| Formula | Symmetry | Case | Functional | Remark | Specific surface energy [J/m2] |
|---|---|---|---|---|---|
| SrAu₄CuGa₂ (10-10) | R-3m, No. 166 | 6.3 Å thick film | HSE06 | doubtful: it includes the strain energy of another functional's geometry | 0.9 |
| SrAg2S2 | P-3m1 | (0001) surface, 6.9 Å film | HSE06 | - | 0.3 |
| CaSn2Se3 | C2/m | (010) surface, 19.0 Å film | HISS | doubtful: it includes the strain energy of another functional's geometry | 0.4 |
| Mg₅Hf₃ (110) | P4/mmm, No. 123 | 6.6 Å thick film | HSEsol | doubtful: it includes the strain energy of another functional's geometry | 1.3 |
| Au₈AgIn₂ (001) | Immm, No. 71 | 17.7 Å thick film | PET-MAD-S 1.6 (machine-learned potential) | - | 0.9 |
| Ca₃Pt₄Ga₂ (010) | C2/m, No. 12 | 4.2 Å thick film | r2SCAN | - | 1.0 |
| Ca₃MgIn₄ (110) | P4/mmm, No. 123 | 7.9 Å thick film | HSEsol | doubtful: it includes the strain energy of another functional's geometry | 0.7 |
| D03 V₃Al (110) | - | 4.2 Å thick film | PET-OMAD-S (machine-learned potential) | - | 2.1 |
| AgCuZn₂ (100) | I-4m2, No. 119 | 5.6 Å thick film | SCAN+rVV10 | doubtful: it includes the strain energy of another functional's geometry | 1.5 |
| SnGeO₄ (100) | Pmmm, No. 47 | 7.6 Å thick film | SCAN | doubtful: it includes the strain energy of another functional's geometry | 2.1 |
| HfTaVC₂ (11-20) | R3m, No. 160 | 6.2 Å thick film | PBEsol | - | 3.4 |
| Ti2Cu3Al | P63/mmc | (10-10) surface, 4.3 Å film | EAM (force field) | - | 1.6 |